Relaxed structures from a DFT study of Ta at the coincidence interface of Rh(111) with β-Si3N4(0001)

They can include metastable forms and reference structures, such as a clean host or a free molecule. Learned potentials proposed many of the starting structures, and made any amorphous part.

A slab (N96Rh124Si72Ta), relaxed in r2SCAN with the first 67 atoms held:
293
Lattice="13.4368 0 0 -6.7184 11.6366 0 0 0 34" pbc="T T F"
N 11.208 1.063 15.329
N 2.041 1.396 15.323
N 6.912 1.42 15.329
N 4.489 4.951 15.323
N 0.187 5.293 15.323
N 8.804 5.268 15.328
N -2.246 8.872 15.328
N 6.876 9.137 15.328
N 2.033 9.157 15.329
Si 5.164 1.599 15.392
Si -1.199 2.487 15.392
Si 9.484 3.669 15.429
Si -1.53 5.523 15.445
Si 5.546 6.323 15.445
Si 2.751 7.554 15.392
Si 5.152 9.348 15.429
Si -1.201 10.26 15.429
Si -4.018 11.432 15.445
N -2.229 3.907 15.501
N 4.496 7.736 15.501
N -2.269 11.634 15.501
N 2.239 3.88 16.629
N 8.957 0.001 16.717
Si 1.521 2.249 16.732
N -0.155 2.424 16.71
N 4.697 2.535 16.71
Si 4.01 4.074 16.732
Si 1.185 5.317 16.732
N 2.175 6.682 16.71
N -4.48 7.759 16.713
Si 10.708 0.245 16.761
Si 7.87 1.396 16.761
N 9.006 2.753 16.848
Si 8.342 6.039 16.802
N 6.59 6.101 16.846
N -1.86 6.539 16.846
Si -2.683 8.087 16.802
Si 7.775 9.151 16.802
Si 1.574 9.999 16.761
N 4.597 10.22 16.848
N -0.169 10.304 16.848
N -4.733 10.638 16.846
Rh 6.217 4.757 18.527
Rh -0.51 6.887 18.527
Rh -5.709 11.633 18.527
Rh 10.272 2.327 18.563
Rh 8.904 4.658 18.646
Rh -1.767 9.263 18.646
Rh 3.595 9.336 18.563
Rh 6.298 9.356 18.646
Rh -0.433 11.614 18.563
Rh -0.466 2.344 18.696
Rh 4.921 2.306 18.696
Rh 2.261 6.99 18.696
Rh 3.647 0.03 18.823
Rh 8.957 0.001 18.842
Rh 11.728 0.05 18.779
Rh 7.529 2.376 18.779
Rh -1.799 4.586 18.823
Rh -3.114 6.835 18.813
Rh 4.869 7.025 18.823
Rh 7.474 7.038 18.813
Rh 0.896 9.214 18.779
Rh -4.362 9.404 18.813
Rh 2.267 2.317 18.878
Rh 0.871 4.637 18.878
Rh 3.578 4.686 18.878
N 4.478 -0.001 6.502
N 11.195 3.881 6.502
N 4.48 7.76 6.501
N 11.188 1.04 6.701
N 2.023 1.425 6.703
N 6.942 1.414 6.701
N 4.473 4.921 6.703
N 0.221 5.294 6.703
N 8.74 5.308 6.708
N -2.248 8.797 6.708
N 2.022 9.186 6.701
N 6.943 9.172 6.708
Si 5.361 1.446 6.943
Si 12.006 2.394 6.944
Si 2.786 7.801 6.943
Si 2.787 0.04 6.952
Si 9.504 3.922 6.951
Si -1.36 5.326 6.952
Si 5.29 6.274 6.952
Si 5.361 9.204 6.95
Si -1.43 10.151 6.951
N 8.957 0.001 8.094
Si 10.698 0.184 8.064
Si 7.928 1.417 8.064
Si 1.528 2.28 8.065
N 2.239 3.88 8.095
Si 3.98 4.064 8.064
Si 1.209 5.296 8.064
Si 8.245 6.16 8.071
N -4.479 7.759 8.102
Si -2.739 7.942 8.071
Si 7.929 9.174 8.071
Si 1.527 10.039 8.064
N 4.666 2.42 8.159
N -0.239 2.508 8.159
N 9.007 2.833 8.166
N -2.054 6.299 8.169
N 6.48 6.388 8.169
N 2.289 6.712 8.159
N 4.666 10.178 8.166
N -0.239 10.265 8.166
N -4.429 10.59 8.17
N 4.478 0.001 9.572
N 11.225 0.994 9.583
N 1.966 1.418 9.584
N 6.963 1.469 9.583
Si 5.214 1.614 9.627
Si -1.211 2.436 9.627
Si 9.432 3.711 9.637
N -2.241 3.88 9.572
N 4.508 4.875 9.584
N 0.243 5.348 9.584
N 8.684 5.298 9.59
Si -1.506 5.494 9.64
Si 5.509 6.316 9.639
Si 2.713 7.59 9.627
N 4.479 7.759 9.572
N -2.211 8.753 9.59
N 1.965 9.177 9.583
N 6.963 9.226 9.59
Si 5.214 9.372 9.637
Si -1.211 10.194 9.637
Si -4.005 11.467 9.64
N 8.957 0.001 11.034
Si 10.702 0.186 11.025
Si 7.925 1.42 11.025
Si 1.527 2.274 11.026
N 2.239 3.88 11.037
Si 3.985 4.066 11.025
Si 1.204 5.299 11.025
Si 8.246 6.154 11.033
N -4.479 7.759 11.044
Si -2.734 7.946 11.033
Si 7.923 9.177 11.033
Si 1.526 10.034 11.025
N -0.227 2.454 11.051
N 4.707 2.458 11.051
N 8.956 2.85 11.064
N -2.012 6.339 11.068
N 6.493 6.332 11.067
N 2.236 6.729 11.051
N -0.227 10.212 11.064
N 4.707 10.215 11.064
N -4.483 10.606 11.068
N 4.475 -0.001 12.517
N 11.214 1.024 12.472
N 1.995 1.408 12.473
N 6.943 1.444 12.472
Si 5.189 1.607 12.495
Si -1.205 2.461 12.495
Si 9.451 3.693 12.513
N -2.24 3.884 12.518
N 4.501 4.905 12.473
N 0.22 5.327 12.473
N 8.72 5.291 12.48
Si -1.53 5.494 12.521
Si 5.521 6.337 12.521
Si 2.732 7.572 12.495
N 4.481 7.757 12.517
N -2.223 8.787 12.48
N 1.997 9.172 12.472
N 6.939 9.199 12.48
Si 5.189 9.364 12.513
Si -1.205 10.22 12.513
Si -3.993 11.445 12.521
N 8.957 0.001 13.94
Si 10.706 0.185 13.911
Si 7.924 1.424 13.911
Si 1.523 2.269 13.908
N -0.227 2.453 13.924
N 4.707 2.458 13.924
N 2.239 3.88 13.927
Si 3.992 4.066 13.908
Si 1.202 5.305 13.908
Si 8.258 6.146 13.924
N 2.236 6.729 13.924
N -4.48 7.759 13.948
Si -2.733 7.96 13.924
Si 7.91 9.171 13.924
Si 1.524 10.032 13.911
N 8.962 2.843 13.956
N 6.509 6.32 13.964
N -2.009 6.358 13.964
N -0.225 10.221 13.956
N 4.698 10.213 13.956
N -4.502 10.599 13.964
Rh 0.895 1.528 20.928
Rh 6.283 1.528 20.852
Rh 11.62 1.545 20.85
Rh 4.968 3.891 20.899
Rh 0.878 6.217 20.923
Rh 8.922 6.188 20.916
Rh -3.105 8.51 20.912
Rh 2.249 8.557 20.85
Rh 4.916 8.556 20.948
Rh 7.616 8.57 20.912
Rh -4.467 10.861 20.945
Rh 3.627 1.546 20.984
Rh 8.953 1.557 20.957
Rh -0.493 3.842 20.963
Rh 2.241 3.874 21.035
Rh 7.602 3.892 20.966
Rh 10.283 3.853 20.954
Rh -1.785 6.186 20.965
Rh 3.564 6.247 20.982
Rh 6.25 6.208 20.967
Rh -0.454 8.51 20.964
Rh -1.768 10.86 20.954
Rh 0.889 10.85 20.958
Rh 3.592 10.858 20.961
Rh 6.292 10.867 20.968
Rh -0.437 0.776 23.137
Rh 4.939 0.777 23.145
Rh 7.615 0.777 23.13
Rh 10.304 0.77 23.129
Rh 6.265 3.107 23.139
Rh 8.946 3.108 23.139
Rh 11.638 3.086 23.148
Rh 10.292 5.416 23.131
Rh -1.793 7.735 23.148
Rh 0.889 7.746 23.135
Rh -4.48 7.759 23.093
Rh 3.574 7.766 23.142
Rh 6.27 7.77 23.127
Rh -3.122 10.078 23.136
Rh -0.452 10.071 23.145
Rh 2.234 10.079 23.13
Rh 4.94 10.089 23.147
Rh 2.243 0.776 23.151
Rh 0.89 3.099 23.17
Rh 3.581 3.092 23.174
Rh -0.449 5.42 23.153
Rh 2.244 5.429 23.171
Rh 4.922 5.427 23.153
Rh 7.594 5.435 23.152
Rh -5.808 10.093 23.159
Rh 0.893 0.005 25.331
Rh 11.643 0.003 25.325
Rh -0.457 2.32 25.322
Rh 4.936 2.318 25.323
Rh 7.639 2.32 25.322
Rh 10.269 2.321 25.303
Rh -1.799 4.645 25.326
Rh 0.893 4.644 25.348
Rh 3.58 4.649 25.349
Rh 6.27 4.644 25.325
Rh 8.954 4.654 25.318
Rh -3.148 6.973 25.296
Rh -0.457 6.998 25.322
Rh 2.241 6.987 25.311
Rh 4.94 7.006 25.322
Rh 7.619 6.986 25.295
Rh -4.471 9.3 25.302
Rh -1.778 9.281 25.32
Rh 0.902 9.307 25.326
Rh 3.581 9.313 25.306
Rh 6.26 9.286 25.321
Rh -3.13 11.633 25.331
Rh -0.444 11.632 25.304
Rh 2.239 11.629 25.314
Ta 2.244 2.325 25.43
Rh 0.885 1.545 27.521
Rh 3.59 1.545 27.522
Rh 6.288 1.543 27.469
Rh 8.955 1.543 27.479
Rh 11.624 1.55 27.469
Rh -0.454 3.876 27.496
Rh 2.238 3.881 27.533
Rh 4.926 3.877 27.491
Rh 7.611 3.88 27.476
Rh 10.3 3.88 27.474
Rh -1.791 6.207 27.458
Rh 0.89 6.223 27.472
Rh 3.591 6.227 27.477
Rh 6.272 6.203 27.458
Rh 8.956 6.21 27.461
Rh -3.139 8.532 27.459
Rh -0.447 8.531 27.486
Rh 2.242 8.531 27.473
Rh 4.925 8.535 27.482
Rh 7.617 8.532 27.46
Rh -1.779 10.845 27.472
Rh 6.26 10.848 27.476
Rh -4.483 10.864 27.471
Rh 0.898 10.86 27.473
Rh 3.583 10.864 27.473

A slab (N96Rh125Si72Ta, net moment 1 μB), relaxed in r2SCAN with the first 67 atoms held:
294
Lattice="13.4368 0 0 -6.7184 11.6366 0 0 0 34" pbc="T T F"
N 11.208 1.063 15.329
N 2.041 1.396 15.323
N 6.912 1.42 15.329
N 4.489 4.951 15.323
N 0.187 5.293 15.323
N 8.804 5.268 15.328
N -2.246 8.872 15.328
N 6.876 9.137 15.328
N 2.033 9.157 15.329
Si 5.164 1.599 15.392
Si -1.199 2.487 15.392
Si 9.484 3.669 15.429
Si -1.53 5.523 15.445
Si 5.546 6.323 15.445
Si 2.751 7.554 15.392
Si 5.152 9.348 15.429
Si -1.201 10.26 15.429
Si -4.018 11.432 15.445
N -2.229 3.907 15.501
N 4.496 7.736 15.501
N -2.269 11.634 15.501
N 2.239 3.88 16.629
N 8.957 0.001 16.717
Si 1.521 2.249 16.732
N -0.155 2.424 16.71
N 4.697 2.535 16.71
Si 4.01 4.074 16.732
Si 1.185 5.317 16.732
N 2.175 6.682 16.71
N -4.48 7.759 16.713
Si 10.708 0.245 16.761
Si 7.87 1.396 16.761
N 9.006 2.753 16.848
Si 8.342 6.039 16.802
N 6.59 6.101 16.846
N -1.86 6.539 16.846
Si -2.683 8.087 16.802
Si 7.775 9.151 16.802
Si 1.574 9.999 16.761
N 4.597 10.22 16.848
N -0.169 10.304 16.848
N -4.733 10.638 16.846
Rh 6.217 4.757 18.527
Rh -0.51 6.887 18.527
Rh -5.709 11.633 18.527
Rh 10.272 2.327 18.563
Rh 8.904 4.658 18.646
Rh -1.767 9.263 18.646
Rh 3.595 9.336 18.563
Rh 6.298 9.356 18.646
Rh -0.433 11.614 18.563
Rh -0.466 2.344 18.696
Rh 4.921 2.306 18.696
Rh 2.261 6.99 18.696
Rh 3.647 0.03 18.823
Rh 8.957 0.001 18.842
Rh 11.728 0.05 18.779
Rh 7.529 2.376 18.779
Rh -1.799 4.586 18.823
Rh -3.114 6.835 18.813
Rh 4.869 7.025 18.823
Rh 7.474 7.038 18.813
Rh 0.896 9.214 18.779
Rh -4.362 9.404 18.813
Rh 2.267 2.317 18.878
Rh 0.871 4.637 18.878
Rh 3.578 4.686 18.878
Ta 0.236 7.98 6.178
N -2.217 3.88 6.519
N 4.484 7.771 6.498
N -2.224 11.55 6.498
Si 2.691 7.465 6.601
Si -1.077 10.109 6.638
N 11.19 1.027 6.69
N 2.025 1.373 6.711
N 6.921 1.417 6.701
N 4.482 4.945 6.691
N 8.795 5.316 6.695
N 6.941 9.201 6.715
N 0.092 5.783 6.764
N -1.781 8.51 6.827
Si 5.334 1.379 6.937
Si 12.007 2.373 6.95
Si 9.501 3.903 6.949
Si 5.297 6.304 6.934
N 1.787 8.979 6.851
Si 2.838 0.011 6.966
Si -1.478 5.363 7.029
Si 5.356 9.173 6.966
Si 1.534 2.264 8.046
N 2.19 3.896 8.007
Si 3.967 4.072 8.028
Si 10.708 0.169 8.061
Si 7.909 1.405 8.053
N 4.638 2.409 8.132
N -0.239 2.546 8.146
Si 1.215 5.356 8.092
Si 8.264 6.168 8.058
N -4.45 7.777 8.053
Si -2.708 7.917 8.137
Si 7.931 9.184 8.068
N 2.251 11.633 8.065
N 9.005 2.822 8.161
N 6.502 6.385 8.152
N 2.335 6.673 8.187
Si 1.505 10.066 8.163
N 4.64 10.161 8.162
N -0.223 10.319 8.215
N -4.386 10.556 8.176
N -2.175 6.235 8.281
N 4.471 0.021 9.585
N 11.238 0.981 9.574
N 1.956 1.417 9.574
N 6.96 1.48 9.577
Si 5.205 1.626 9.615
Si -1.212 2.427 9.632
Si 9.417 3.703 9.638
N 11.185 3.852 9.597
N 4.508 4.861 9.562
N 0.219 5.343 9.581
N 8.678 5.294 9.582
Si 5.518 6.303 9.623
Si 2.742 7.578 9.591
N 4.504 7.748 9.573
N -2.209 8.766 9.604
N 1.998 9.176 9.606
N 6.967 9.23 9.585
Si 5.213 9.36 9.635
Si -1.21 10.223 9.614
Si -3.996 11.466 9.639
Si -1.533 5.459 9.701
N 8.955 0 11.024
Si 10.702 0.177 11.022
Si 7.918 1.417 11.022
Si 1.528 2.275 11.019
N -0.226 2.452 11.049
N 4.707 2.464 11.046
N 2.237 3.883 11.011
Si 3.987 4.069 11.013
Si 1.21 5.31 11.022
Si 8.244 6.15 11.029
N 2.239 6.735 11.042
N 8.956 7.757 11.031
Si -2.736 7.953 11.046
Si 7.923 9.18 11.03
Si 1.52 10.028 11.039
N 8.949 2.848 11.065
N -2.019 6.338 11.1
N 6.494 6.319 11.06
N -0.232 10.214 11.067
N 4.71 10.211 11.061
N -4.484 10.608 11.067
N 4.473 0.002 12.521
N 11.213 1.022 12.467
N 1.996 1.412 12.467
N 6.941 1.443 12.471
Si 5.186 1.609 12.491
Si -1.205 2.458 12.496
Si 9.45 3.692 12.514
N -2.239 3.882 12.523
N 4.498 4.905 12.465
N 0.223 5.327 12.471
N 8.721 5.29 12.477
Si -1.528 5.492 12.542
Si 5.519 6.336 12.514
Si 2.731 7.57 12.489
N 4.482 7.756 12.516
N -2.227 8.791 12.487
N 1.996 9.172 12.481
N 6.94 9.196 12.477
Si 5.189 9.361 12.512
Si -1.204 10.223 12.512
Si -3.992 11.447 12.52
N 8.957 0.002 13.938
Si 10.705 0.184 13.91
Si 7.922 1.423 13.91
Si 1.525 2.269 13.907
N -0.226 2.451 13.923
N 4.708 2.459 13.922
N 2.24 3.88 13.92
Si 3.993 4.067 13.905
Si 1.205 5.306 13.908
Si 8.256 6.145 13.922
N 2.237 6.729 13.923
N 8.956 7.758 13.944
Si -2.736 7.962 13.928
Si 7.909 9.171 13.923
Si 1.522 10.032 13.915
N 8.961 2.843 13.956
N 6.507 6.317 13.96
N -2.009 6.36 13.973
N -0.226 10.222 13.958
N 4.699 10.213 13.955
N -4.504 10.601 13.963
Rh 11.618 1.544 20.849
Rh 2.249 8.556 20.85
Rh 0.89 1.525 20.923
Rh 6.286 1.527 20.851
Rh 4.948 3.885 20.922
Rh 0.877 6.218 20.921
Rh 8.922 6.186 20.914
Rh -3.104 8.508 20.913
Rh 4.916 8.555 20.949
Rh 7.617 8.569 20.913
Rh 3.631 1.54 20.979
Rh 8.953 1.556 20.958
Rh -0.479 3.837 20.98
Rh 2.239 3.873 21.032
Rh 7.598 3.891 20.963
Rh 10.287 3.853 20.952
Rh -1.785 6.184 20.962
Rh 3.565 6.249 20.979
Rh 6.25 6.205 20.964
Rh -0.454 8.509 20.965
Rh 0.889 10.849 20.957
Rh -4.467 10.873 20.963
Rh -1.767 10.855 20.953
Rh 3.593 10.857 20.961
Rh 6.292 10.863 20.966
Rh -0.441 0.772 23.133
Rh 2.244 0.774 23.149
Rh 4.942 0.772 23.14
Rh 7.616 0.775 23.129
Rh 10.303 0.767 23.128
Rh 6.266 3.105 23.133
Rh 8.947 3.105 23.144
Rh 11.637 3.083 23.143
Rh -0.449 5.42 23.149
Rh 4.921 5.428 23.148
Rh 10.289 5.417 23.131
Rh 0.89 7.747 23.134
Rh 3.574 7.767 23.14
Rh 6.268 7.768 23.129
Rh 8.957 7.753 23.093
Rh -3.122 10.074 23.131
Rh -0.45 10.068 23.144
Rh 2.234 10.079 23.129
Rh 4.938 10.086 23.145
Rh 0.886 3.1 23.166
Rh 3.585 3.091 23.167
Rh 2.244 5.434 23.165
Rh 7.595 5.435 23.152
Rh -1.79 7.734 23.152
Rh -5.806 10.091 23.155
Rh 11.642 -0.001 25.324
Rh -0.458 2.319 25.312
Rh 2.241 2.321 25.339
Rh 4.934 2.316 25.312
Rh 7.611 2.317 25.323
Rh 10.294 2.319 25.304
Rh -1.798 4.644 25.324
Rh 0.894 4.646 25.338
Rh 6.268 4.644 25.323
Rh 8.954 4.649 25.319
Rh 3.58 4.651 25.337
Rh -3.144 6.973 25.298
Rh -0.443 6.977 25.323
Rh 2.241 6.987 25.311
Rh 4.925 6.984 25.324
Rh 7.614 6.986 25.297
Rh -4.472 9.299 25.3
Rh -1.789 9.3 25.32
Rh 0.9 9.304 25.324
Rh 3.584 9.31 25.304
Rh 6.272 9.306 25.32
Rh -5.828 11.635 25.324
Rh -3.129 11.627 25.324
Rh -0.443 11.628 25.304
Rh 2.239 11.63 25.312
Rh 0.895 1.548 27.476
Rh 3.587 1.545 27.479
Rh 6.271 1.544 27.471
Rh 8.955 1.546 27.47
Rh 11.64 1.552 27.471
Rh -0.455 3.874 27.481
Rh 2.239 3.877 27.493
Rh 4.927 3.876 27.475
Rh 7.612 3.878 27.477
Rh 10.299 3.878 27.475
Rh -1.791 6.206 27.46
Rh 0.896 6.206 27.474
Rh 3.584 6.209 27.479
Rh 6.272 6.203 27.46
Rh 8.956 6.207 27.46
Rh -3.139 8.529 27.462
Rh -0.449 8.529 27.479
Rh 2.243 8.534 27.471
Rh 4.927 8.533 27.476
Rh 7.617 8.529 27.463
Rh -4.482 10.859 27.462
Rh -1.791 10.857 27.476
Rh 0.9 10.859 27.471
Rh 3.581 10.863 27.472
Rh 6.271 10.86 27.478
